Calculated properties

Crystal & System & Theory & Result \\
\hline
gaseous Ca(OH)2 & name: dihydroxocalcium & ωB97X-D3(BJ) & net Hirshfeld charge on the Ca atom 0.90 e; Hirshfeld partial charge of each hydroxide ligand -0.45 e \\
gaseous CaS⁺ & doublet, cation of: calcium monosulfide & ωB97X-D3(BJ) & net Hirshfeld charge on the Ca atom 1.24 e; net Hirshfeld charge on the S atom -0.24 e; Ca Hirshfeld spin population 0.08; S Hirshfeld spin population 0.92 \\
gaseous Ca(OH)⁻ & singlet, anion of: hydroxocalcium & ωB97X-D3(BJ) & net Hirshfeld charge on the Ca atom -0.52 e; q_Hirshfeld(OH) -0.48 e \\
gaseous Ca(O2CH)⁺ & singlet, cation of: (formato)calcium & ωB97X-D3(BJ) & net Hirshfeld charge on the Ca atom 1.30 e; Hirshfeld charge on the formato ligand -0.30 e \\
gaseous Ca(O2CH)2⁺ & doublet, rearranged, cation of: bis(formato)calcium & ωB97X-D3(BJ) & net Hirshfeld charge on the Ca atom 1.08 e; Ca Hirshfeld spin population 0.00 \\
gaseous Ca(allyl)⁺ & singlet, cation of: (allyl)calcium & ωB97X-D3(BJ) & net Hirshfeld charge on the Ca atom 1.16 e; Hirshfeld charge on the C3H5 (allyl) ligand -0.16 e \\